We ran r²SCAN on r²SCAN+rVV10 geometries on a B atom (bonded to 3 O) of gaseous trimethoxyborane (B(OMe)3) (free gas-phase molecule) and found that its ground-state Bader charge of B is 2.35 e and its Bader charge of B with the core hole (hole charge included) is 2.08 e.
When an O atom (bonded to 2 In and 2 Zn; 3.08 Å from the defect) at interstitial H (charge +1; as a hydroxyl; nearest metals Zn at 2.4 Å, Zn at 2.6 Å, In at 2.6 Å, In at 2.8 Å and In at 3.0 Å) in amorphous In-Zn-O with In:Zn = 1:1 is calculated with r2SCAN (remark: not checked against measurements; a learned potential made the glass; without the cell's charged background, about 0.2 eV higher per unit of positive charge; with the core hole its sign may differ), the initial-state O 1s core-level shift (CLS) from the mean O binding energy in the defect-free film is 0.30 eV and the change in the atom's initial-state O 1s binding energy on introducing the defect is 0.05 eV.
We ran RPBE on PBEsol geometries on screw dislocations with b = 1/2⟨111⟩ in tungsten (space group No. 229) (Burgers vector b = 1/2⟨111⟩, dislocation line ∥ ⟨111⟩, periodic dipole array, core–core distance 24 Å) (remark: not checked against measurements) and found that its E_core + E_el per unit length of dislocation is 1.436 eV/Å.
We ran LAK on r²SCAN geometries on an H atom (of a hydroxyl; nearest O at 1.017 and 1.54 Å; its O has Ga at 1.84 Å (which has 4 O), Ga at 1.99 Å (3 O)) at interstitial H (charge -1; as a hydroxyl; nearest metals Ga at 2.4 Å, Ga at 2.4 Å, Zn at 2.5 Å, In at 3.1 Å and In at 3.2 Å) in amorphous InGaZnO4 quenched at 3 K/ps (remark: such values missed their lab check, which had only other elements; a learned potential made the glass; metals trap two of the electrons, and in HSE06 such forms are almost never as stable as charge +1; includes a lasting rearrangement of the glass) and found that its C_Q (e²qQ/h) of ²H is 0.155 MHz and its electric field gradient asymmetry parameter is 0.10.